DFT-r2SCAN run on Pt₂IrNi₉ [C2/m] finished: formation energy from the elements = -0.1 eV/atom
DFT-r2SCAN run on HgTa₃₆Si₁₇C₁₈ [P6̄m2] finished: formation energy from the elements = -0.5 eV/atom
DFT-r2SCAN run on Y6In2HfN9 [P-31m] finished: formation energy from the elements = -1.5 eV/atom
DFT-r2SCAN run on CoScSi [Pnma] finished: formation energy from the elements = -0.7 eV/atom